Computed values

Task: estimate the HSE06 + transition-state theory with r2SCAN prefactors result for interstitial H in amorphous Ga-Zn oxide (Ga:Zn = 5:1) (174-atom sample no. 1) (remark: a learned potential made the glass; the activation energy is too high, to judge by measurements).
Answer: log₁₀ Dq (cm² s⁻¹), q = +1, at 100 °C -19.9, log₁₀ Dq (cm² s⁻¹), q = +1, at 200 °C -16.1, log₁₀ Dq (cm² s⁻¹), q = +1, at 300 °C -13.5 and log₁₀ Dq (cm² s⁻¹), q = +1, at 400 °C -11.7

Q: What does transition-state theory with Eckart tunneling on PBE0-D3(BJ)//ωB97X-D3(BJ) give for the gas-phase abstraction Ru(EtCp)2 + OH → Ru(cyclo[C(CHCH3)CHCHCHCH])(EtCp) + H2O (remark: not checked against measurements; overstated, as the saddle lies below the reactants)?
A: The log10(k∞/cm³ molecule⁻¹ s⁻¹) at 100 °C is -9.7, the log10(k∞/cm³ molecule⁻¹ s⁻¹) at 200 °C is -10.2, the log10(k∞/cm³ molecule⁻¹ s⁻¹) at 300 °C is -10.7 and the log10(k∞/cm³ molecule⁻¹ s⁻¹) at 400 °C is -10.9.

Task: estimate the PBEsol + Boltzmann transport with a constant mean free path result for cubic Ni2Zn3Ge [No. 227] (geometry optimized at the r²SCAN level) (remark: the same calculation in r2SCAN missed its lab check).
Answer: ordinary Hall coefficient for ωcτ ≪ 1 at 295 K (RH < 0 for electrons) 2.21 ×10⁻¹⁰ m³/C

Task: estimate the DFT-r2SCAN result for an amorphous Al2O3 layer between TaN(001) electrodes (remark: one small model of the interface).
Answer: interfacial electron transfer into the electrode per unit area (Bader charge analysis) -0.40 per nm²

Task: estimate the scalar-relativistic r2SCAN result for an isolated neutral As–Ag atom pair (lowest electronic state found, classical scattering, repulsive part of the potential, vs. center-of-mass energy) (remark: not checked against measurements).
Answer: transport cross section at 100 eV 4.46 Å², transport cross section at 300 eV 2.91 Å², transport cross section at 1000 eV 1.60 Å² and transport cross section at 3000 eV 0.841 Å²

Q: What does detailed balance with unit sticking on rev-vdW-DF2 give for HCHO adsorbed on the Si-terminated (10-11) surface of hexagonal MoSi2 (remark: this method missed its lab check on binding energies)?
A: The log10(kd/s⁻¹) for desorption at 200 °C is -2.1, the log10(kd/s⁻¹) for desorption at 300 °C is 1.2 and the log10(kd/s⁻¹) for desorption at 400 °C is 3.6.

Task: estimate the binary-encounter-Bethe (BEB) theory on Hartree-Fock orbitals with an ωB97M-V threshold result for gaseous MoCp2F2 (name: bis(cyclopentadienyl)difluoromolybdenum) (remark: not checked against measurements; Hartree-Fock's electronic state may differ from DFT's).
Answer: total electron impact ionisation cross-section at 50 eV 24.8 Å², total electron impact ionisation cross-section at 70 eV 26.9 Å², total electron impact ionisation cross-section at 100 eV 26.8 Å², total electron impact ionisation cross-section at 200 eV 22.1 Å², total electron impact ionisation cross-section at 500 eV 13.3 Å² and total electron impact ionisation cross-section at 1000 eV 8.19 Å²

Task: estimate the DFT-r2SCAN result for a Ga atom (bonded to 5 O; 3.53 Å from the defect) at an O vacancy holding one H (charge -1; as H on metal; the missing O was bonded to 3 In; nearest metals In at 1.6 Å, In at 2.1 Å, In at 2.2 Å, Ga at 2.9 Å and Ga at 3.5 Å) in amorphous InGaZnO4 cooled from the melt at 3 K/ps (remark: not checked against measurements; a learned potential made the glass; metals trap two of the electrons, and in HSE06 such forms are almost never as stable as charge +1; without the cell's charged background, about 0.2 eV higher per unit of positive charge; with the core hole its sign may differ).
Answer: initial-state contribution to the Ga 1s binding energy shift from the average over Ga atoms in the defect-free film -0.07 eV and initial-state Ga 1s core-level binding energy shift relative to the same atom in the defect-free structure -0.02 eV

Task: estimate the LAK + defect scattering theory result for silicon replacing titanium (SiTi) in tetragonal Al3Ti [No. 139] (TiAl3 prototype, Pearson symbol tI8) (remark: not checked against measurements).
Answer: average residual resistivity per at.% over crystal directions, dilute limit 30.0 μΩ cm per at.%

Q: What does DFT-r2SCAN give for hexagonal SiC [No. 186] (4H, uniaxial compressive stress along [10-10])?
A: The lateral strain ε_lat parallel to [-12-10] at 19% axial shortening is 10.7 % and the lateral strain ε_lat parallel to [-12-10] at 20% axial shortening is 12.2 %.

Q: What does r2SCAN+rVV10 give for a C atom (in CH2O; bonded to 2 H and O, and to O of the surface) of reacted HCHO (turned into CH3O2 (with OH from the slab, on Al)) on amorphous Al2O3 with 7.2 OH per nm² (coverage 0.90 per nm²) (remark: one small patch, and a learned potential made the glass; the surface is metastable, as it has a lower form; other products may be lower)?
A: The C-H bond distance is 1.10 Å, the C-O bond distance is 1.37 Å, the adsorbate–substrate bond distance d(C–O) is 1.45 Å and the vertical offset Δz from the highest non-H atom of the pre-adsorption surface is 0.0 Å.

Task: estimate the transition-state theory on HSE06-D3(BJ)//r2SCAN+rVV10 result for the reaction O-H* + TiCl4 → O-TiCl3* + HCl at a full inhibitor layer of bis(dimethylamino)dimethylsilane (bound by SiMe2(NMe2)2 + H* → SiC4H12N* + C2H7N; 2.1 per nm²), less one molecule per cell, on a-SiO2 with an OH site density of 4.1 sites/nm² (1.45 nm² slab cell, gas phase at 10 Pa) (remark: not checked against measurements; a higher saddle may lie on the way; an unconfirmed saddle; one patch of a glass that a learned potential made; the reference layer relaxed to a lower form; the slab has a lower form; with estimated vibrations).
Answer: log10(r_net / s⁻¹) per site at 150 °C, competing reactions neglected 0.8, log10(r_net / s⁻¹) per site at 250 °C, competing reactions neglected 0.6 and log10(r_net / s⁻¹) per site at 350 °C, competing reactions neglected 0.6